formula & space group & case & method & remark & result \\
\hline
TiRuAl₄ & Cmmm, no. 65 & - & HSE06 & - & ΔHf -0.36 eV per atom \\
GaAlInB₂N₅ & Cm, no. 8 & - & r²SCAN & - & volume 9.4 Å^3/atom \\
Hg2SeTe & P3m1 & +0.75% uniaxial strain along [1-100] & PBEsol & - & lowest zone-centre optic mode frequency (negative when imaginary) 16.83 1/cm \\
YAlCO & P6₃mc, no. 186 & - & vdW-DF2 & - & hole conductivity effective mass (directional harmonic mean) 0.634 m₀ \\
ordered InP₀.₂₅As₀.₂₅Sb₀.₅ & R3m, no. 160 & - & PBEsol & - & lowest zone-centre optic mode frequency (negative when imaginary) 27.86 1/cm \\
ordered SrScIn₀.₇₅Ga₀.₂₅ & I4mm, no. 107 & - & PBEsol & - & K0 37 GPa \\
CaGeSeO₆ & P312, no. 149 & - & SOGGA11 & - & calculated VBM–CBM gap 3.58 eV \\
FeAs₂ (iron diarsenide) & Pnnm, no. 58 & - & PBEsol+DMFT & - & largest paramagnetic-state d-shell local moment at long times 0.190 μ_B; maximum instantaneous local moment of a d shell 1.604 μ_B \\
ordered Ga₀.₄Al₀.₆P₀.₆As₀.₄ & Imm2, no. 44 & - & mBEEF & - & calculated VBM–CBM gap 2.05 eV \\
KLiRbIrH₆ & F4̄3m, no. 216 & - & PBEsol & - & lowest zone-centre optic mode frequency (negative when imaginary) -344.9 1/cm; average electronic part of the relative permittivity 3.714; direction-averaged n(0) 1.927; linear birefringence (e-ray index minus o-ray index) 0.000 \\
TaNbPt2Pd8 & C2/m & +4.5% uniaxial strain along [100] & LDA & - & density of states within about 0.4 eV of the Fermi energy 0.655 states/eV per atom \\
ordered Sn₀.₅Si₀.₅O₂ & P222₁, no. 17 & - & rigid-ion Morse (force field) & without LO-TO splitting & highest-frequency Γ mode without LO–TO splitting 1031 1/cm \\
Y₃In₃Bi₂O₁₄ & C2, no. 5 & - & PBEsol & - & highest phonon frequency at q = 0 for the cell used in the calculation 703.9 1/cm \\
KHF & C2/m & - & PBEsol+D4 & without LO-TO splitting & highest-frequency Γ mode without LO–TO splitting 3987 1/cm \\
ordered SrNiRuSi₀.₅Ge₁.₅ & C2, no. 5 & - & r²SCAN & - & ΔHf -0.57 eV per atom \\
Zr₃S₃Se₂Te & P3m1, no. 156 & - & LDA & doubtful: it includes the strain energy of another functional's geometry & ΔHf -1.41 eV per atom \\
LiFeF₄ & Cmmm, no. 65 & - & MS1 & - & calculated VBM–CBM gap 1.99 eV \\
AgCu₂SiS₄ & I4̄2m, no. 121 & - & PET-MAD-S 1.6 (machine-learned potential) & - & K0 74 GPa \\
Sr₂RuRhSi₂ & P4̄m2, no. 115 & - & WC & doubtful: it includes the strain energy of another functional's geometry & ΔHf -0.69 eV per atom \\
Cu₂Ga₂Ge & P3̄m1, no. 164 & - & MACE-MPA-0 (machine-learned potential) & doubtful: the cell is unstable against strain in DFT & elastic stiffness coefficient c11 75.58 GPa; elastic stiffness coefficient c12 77.96 GPa; elastic stiffness coefficient c13 57.66 GPa; elastic stiffness coefficient c33 61.08 GPa; elastic stiffness coefficient c44 2.24 GPa \\
Al₂Si₂SO₅ & Cm, no. 8 & - & SevenNet-0 (machine-learned potential) & - & transverse elastic wave velocity in the polycrystal 3.960 km/s; Debye temperature from elastic constants 571.5 K \\
In₂AlNAs₂ & I4̄m2, no. 119 & - & PBEsol & - & K0 79 GPa \\
ordered AlAs₀.₇₅Sb₀.₂₅ & Pmm2, no. 25 & 4.5 GPa & DSH & - & calculated smallest valence-to-conduction band gap at the same k-point 1.483 eV \\
Ca2ScAg3 & P4/mmm & - & r²SCAN & - & ρab (phonon-limited, 300 K) 14.45 micro-ohm cm; e-ph resistivity at 300 K (I ∥ c) 22.26 micro-ohm cm; electron-phonon mass enhancement parameter λ 0.322; 300 K electron mean free path 7.688 nm \\
PtPdAgGa & P4mm, no. 99 & lattice parameters set to PtPdAgAl values & r²SCAN & - & density of states within about 0.2 eV of the Fermi energy 0.253 states/eV per atom; ⟨vF⟩ 9.644 10⁵ m/s; direction-averaged Drude plasma frequency 6.837 eV; basal-plane Drude plasma energy ħω_p 6.392 eV; free-carrier plasma energy in the c direction 7.650 eV; ρ × λ (directional average) 11.58 10⁻¹⁶ Ω m² \\
GeScSbSe & P3m1, no. 156 & - & LDA & - & ΔHf -0.53 eV per atom \\
SrPbSn₂O₆ & R3, no. 146 & - & LDA & - & hole conductivity effective mass (directional harmonic mean) 1.614 m₀ \\
Sc₂InAlC & P4/mmm, no. 123 & - & PET-OMAD-S (machine-learned potential) & - & ΔHf -0.53 eV per atom \\
BaYO₂Cl & P4mm, no. 99 & - & HSE06+BSE & - & binding energy Eb of the lowest-energy direct exciton 0.703 eV; real part of the complex refractive index at 589 nm with excitonic effects 1.995 \\
MgSnBr₆ & R3̄, no. 148 & (0001) in-plane biaxial strain of +3%, no out-of-plane cell relaxation & evGW@r2SCAN & - & calculated smallest valence-to-conduction band gap at the same k-point 3.480 eV \\
ordered Hf₁.₅Zr₀.₂₅Ti₀.₂₅Rh & I4mm, no. 107 & - & HISS & - & calculated VBM–CBM gap 0.00 eV \\
Na2Li2SnO4 & C2/m & - & r²SCAN & - & minimum first-shell distance around Sn 2.045 Å; longest Sn bond length in the first coordination shell 2.139 Å \\